Simulation summary

Within r2SCAN meta-GGA, the (311) facet of monoclinic Ca3CoC4 (C2/m) (NM calculation) is found to have a work function of 2.5 eV.
The (111) facet of pyrite IrO2 was studied in r2SCAN meta-GGA, where its work function equals 6.0 eV.
Within r2SCAN meta-GGA, the (100) facet of orthorhombic Nd2Co3Al9 (Cmcm) (NM calculation) is found to have a work function of 3.7 eV.
The (20-1) facet of monoclinic V3Te4 (C2/m) was studied in r2SCAN meta-GGA, where its work function equals 4.9 eV.
The (11-22) surface of Zr3Ti2Ga3 (P63/mcm) was studied in r²SCAN+rVV10, where its work function equals 3.9 eV.
Within r2SCAN meta-GGA, the (10-10) facet of hexagonal Ti2IrAl3 (P63/mmc) is found to have a work function of 3.9 eV.
Within r²SCAN+rVV10, the (100) surface of Au2TlBi2 (C2/m) is found to have a work function of 3.9 eV.
Within r2SCAN meta-GGA, the (11-20) surface of PdRhO2 (R-3m) is found to have a work function of 4.6 eV.
Within r2SCAN meta-GGA, the (112) facet of orthorhombic Ti4Zn3Ga (Pmmm) is found to have a work function of 4.4 eV.
Within r2SCAN meta-GGA, the (100) facet of tetragonal HfZr5Si4 (P4/m) is found to have a work function of 3.6 eV.
The (110) facet of cubic Ti2WIn (Fm-3m) was studied in r2SCAN meta-GGA, where its work function equals 4.6 eV.
The (211) facet of L12 Ni3Pt was studied in r2SCAN meta-GGA, where its work function equals 4.7 eV.
Within r2SCAN meta-GGA, the (001) facet of orthorhombic Y5Co2Te2 (Cmcm) is found to have a work function of 3.7 eV.
The (111) facet of orthorhombic BaCu3Si2 (Cmcm) was studied in r2SCAN meta-GGA, where its work function equals 2.5 eV.
The (211) facet of orthorhombic CaAg2Ga (Pnma) was studied in r2SCAN meta-GGA, where its work function equals 3.7 eV.
Within r2SCAN meta-GGA, the (11-24) surface of ZrTiAl (P63/mmc) is found to have a work function of 3.8 eV.
The (10-10) surface of Ni2ZnGe2 (P-3m1) (no spin) was studied in r2SCAN meta-GGA, where its work function equals 4.4 eV.
The (100) surface of Sr5In2Bi6 (Pbam) was studied in r²SCAN+rVV10, where its work function equals 3.3 eV.
The (100) facet of cubic TbAg4Cd (F-43m) was studied in r2SCAN meta-GGA, where its work function equals 4.2 eV.
Within r²SCAN+rVV10, the (100) facet of monoclinic La3Pd4Ga7 (C2/m) is found to have a work function of 3.3 eV.
Within r2SCAN meta-GGA, the (0001) facet of rhombohedral Co3Ga2Al2 (R-3m) is found to have a work function of 5.0 eV.
The (20-25) facet of rhombohedral Zr2MnFe3 (R-3m) was studied in r2SCAN meta-GGA, where its work function equals 3.6 eV.
Within r2SCAN meta-GGA, the (201) facet of tetragonal ScZr2Ga2 (P4/mbm) is found to have a work function of 4.2 eV.
The (130) facet of orthorhombic CuHg2Te3 (Imm2) was studied in r²SCAN+rVV10, where its work function equals 5.2 eV.